First-principles data

Ti2ZnN (Cmcm), (001) surface, 6.2 Å film; r²SCAN; electron work function: 3.84 eV
Nb2CoPtGe2 (Pmc2_1, #26); r²SCAN; mean interatomic distance between platinum and its 12 nearest neighbouring atoms: 2.772 Å
Pt5PdGe2Si (Amm2, #38), (010) surface plane, 17.1 Å thin film; PET-OMAD-S (machine-learned potential); surface formation energy: 1.44 J m⁻²
BaTiO3 (C2/m, #12), (001) surface plane, 18.1 Å thin film; r2SCAN+D3(BJ)-ATM; theoretical E_g: 3.55 eV; vs observed: BaTiO3 (perovskite): band gap = 3.2 eV (approximate, undoped)
MnNiSn (P6_3/mmc, #194), (11-20) surface plane, 6.5 Å thin film; r²SCAN; magnetic moment: 1.43 Bohr magnetons per atom
Pb5S3SeTe (Imm2), (100) surface, 8.5 Å film; LDA; ionization potential: 4.57 eV
AlB2-type TaB2; r2SCAN-L; density of states within about 0.4 eV of the Fermi energy: 0.337 states/eV per atom
KSeO4 (P-1, #2); mBJ (remark: doubtful); conduction-band effective mass: 4.20 m_e
Rb2CdZn2O4 (C2/m, #12), (110) surface plane, 9.8 Å thin film; HSE06; E_vac − E_CBM: 1.76 eV
Ta2WMo (F-43m, #216), neutral vacant W site, 32-atom simulation cell, with respect to the elemental phases; MACE-MPA-0 (machine-learned potential); E_form: 3.81 eV
ZrPtSi (Pnma), As substituting for Si, 1 in 8; optPBE-vdW; theoretical HOMO-LUMO gap: 0.000 eV
EuH2 (Pnma, #62), (001) surface plane, 10.4 Å thin film; r²SCAN; magnetic moment: 2.33 Bohr magnetons per atom
Ca3Cu8Ga3 (P-1, #2), Y substitutional on Ca (15-fold site), on 1 of 6 sublattice sites; HSE06; density of states within about 0.4 eV of the Fermi energy: 0.349 states/eV per atom
MgB2C2 (Pnnm), (001) surface, 9.7 Å film; r²SCAN; ionization potential: 5.23 eV
Ti5In3 (Cmmm, #65); PBEsol+DMFT; largest lasting magnetic moment of any d shell in the paramagnetic regime: 0.493 Bohr magnetons; largest instantaneous d-shell magnetic moment: 1.710 Bohr magnetons
Sc4PS2 (Cmcm, #63); r²SCAN; density of states within about 0.4 eV of the Fermi energy: 0.562 states/eV per atom
Zr2TiS6, neutral vacant S site (next to 2 Ti and 1 Zr) in a sheet, 27-site supercell; HSE06 (remark: doubtful: the cells may be in different spin or electronic states, so their differences needn't come from the stated change); ionization potential: 5.51 eV
W4STe7 (P3m1, #156), Sb substitutional on Te (site 1 of 7), on 1 of 28 sublattice sites; r2SCAN+rVV10; unit cell dimension a: 3.483 Å; lattice parameter c: 28.01 Å; average of the 3 shortest interatomic distances from the doping site: 2.759 Å; relative variation of the volume per atom: -0.266 %
Cu2InSe2S (Cc, #9), neutral S antisite on the Se site (next to 2 Cu and 2 In), 36-site supercell; LDA; density of states within about 0.4 eV of the Fermi energy: 0.474 states/eV per atom
YNpSb2 (P4/mmm, #123); LDA; magnetic moment: 0.97 Bohr magnetons per atom
Co2TeO3Cl2, sheet; HSE06; ionization potential: 7.93 eV
CaF2-type PtAl2, Pd substitutional on Al, on 1 of 16 sublattice sites; LDA (remark: doubtful: it includes the strain energy of another functional's geometry); ΔE_sub: 1.07 eV
ZnGeP2 (C2, #5); HSE06; harmonic mean of the directional hole effective masses: 0.220 m_e; G_VRH: 53.78 GPa; Young's modulus (Voigt–Reuss–Hill average): 132.8 GPa; Poisson's ratio (Hill): 0.235; longitudinal sound velocity v_l (polycrystalline): 6.128 km/s; transverse wave speed c_T in a polycrystalline solid: 3.606 km/s; vs observed: ZnGeP2 (chalcopyrite, I-42d): hole mass = 0.5 m_e
VRh6Ga (P4/mmm, #123), neutral vacant Rh site (next to 2 Ga, 8 Rh and 2 V), 32-atom simulation cell, with respect to the elemental phases; PBEsol; E_form: 2.33 eV